| compound | case | functional | remark | result |
|---|---|---|---|---|
| the gas-phase dissociative ionization e⁻ + GaMe2(OH2) → GaMe(OH2) + CH3⁺ + 2 e⁻ | - | r²SCAN-D4//ωB97X-D3(BJ) | not checked against measurements | thermodynamic threshold energy at 0 K 11.67 eV |
| Si(111), with one H on each top Si atom | reaction Si-H* + BCl3 → Si-BCl2* + HCl (ligand exchange on a hydrogen-ended surface), 1.15 nm² cell | transition-state theory on rev-vdW-DF2//r²SCAN+rVV10 | not checked against measurements | base-10 logarithm of the forward reaction rate (s⁻¹ per vacant site) for the gaseous reactant at 1 Torr and 100 °C -14.4; base-10 logarithm of the forward reaction rate (s⁻¹ per vacant site) for the gaseous reactant at 1 Torr and 200 °C -10.9; base-10 logarithm of the forward reaction rate (s⁻¹ per vacant site) for the gaseous reactant at 1 Torr and 300 °C -8.6; base-10 logarithm of the forward reaction rate (s⁻¹ per vacant site) for the gaseous reactant at 1 Torr and 400 °C -7.0; decadic logarithm of the unimolecular rate constant (s⁻¹) for reaction of the adsorbed complex at 100 °C -6.8; decadic logarithm of the unimolecular rate constant (s⁻¹) for reaction of the adsorbed complex at 200 °C -2.8 |
| gaseous Mo(PF3) | name: (trifluorophosphine)molybdenum | ωB97M-V//ωB97X-D3(BJ) | a ground state's spin is unsure | Mo(4d) character of the hole left by vertical ionisation 75 %; P(3p) character of the hole left by vertical ionisation 14 %; F(2p) character of the hole left by vertical ionisation 6 %; RMS radius of the orbital vacated by vertical ionization 1.5 Å |
| adsorbate-free wurtzite-type ZnO(10-10) | surface Zn atom (bonded to 3 O, and to Cl of the adsorbate; 0.1 Å below the adsorbate-free surface's top heavy atom) beside the adsorbed product of the step MoO2Cl2 → MoO2Cl* + Cl*, adsorption density 0.75 nm⁻² | r²SCAN ΔSCF on r²SCAN+rVV10 geometries | its lab check passed, but had no case like this; its calibration, in a metal, may not carry over; the product may have lower forms | Zn 2p3/2 BE (vs. E_vac of the adsorbate-free surface, one-point calibration to experiment) 1026.37 eV |
| densified vitreous SiO2 | one Kr atom, single-cell bottleneck in a ring containing 7 silicon and 7 oxygen atoms, center-to-nearest-atom distance 1.91 Å in the pristine glass, closest approach 2.63 Å between Kr and O | r²SCAN+rVV10 | the glass is a bond-switching model | length of the jump through the saddle point 4.5 Å; maximum displacement of any glass atom between the initial and final states of the hop 0.9 Å; diffusion barrier of that individual hop from its less stable site, with coarser settings 1.58 eV; Em of that single hop from its lower-energy site (coarser settings) 1.60 eV |
| zinc-blende carborundum | Zn-on-Si substitution (Zn_Si), uncharged, 2 unpaired e⁻ | HSE06 (partly with r²SCAN force constants) + T-matrix and Boltzmann transport | the same calculation in r2SCAN missed its lab check; leaves out scattering by the defect's spin or reorientation; may not be converged in the phonon mesh; rough, as its spin state depends on the k-points | n_defect for a 10% reduction in κL at 300 K 1.6e+18 cm^-3; n_defect for a 50% reduction in κL at 300 K 4e+19 cm^-3 |
| amorphous In-Ga-Zn-O (In:Ga:Zn = 3:1:2) | In atom (bonded to 5 O at 2.10 to 2.20 Å), sample 4, generated by quenching, no defect introduced | LAK on r²SCAN geometries | such values missed their lab check, which had only other elements; a learned potential made the glass; the sign means little, as η is near 1 | ¹¹⁵In C_Q -145 MHz |
| amorphous indium zinc oxide with an atomic In:Zn ratio of 1:3 | H atom (neighbours Zn at 1.74 Å (which has 4 O), Zn at 1.76 Å (4 O); nearest O at 2.41 and 2.43 Å) with the most spin in its sphere at interstitial H (charge 0; as H on metal; nearest metals Zn at 1.7 Å, Zn at 1.8 Å, Zn at 2.5 Å, Zn at 2.8 Å and Zn at 2.8 Å) | LAK on r²SCAN geometries | a learned potential made the glass; the structure isn't a minimum in HSE06; this form is never the stable one in HSE06 | Ns↑ − Ns↓ in the atom's PAW sphere 0.172 electrons |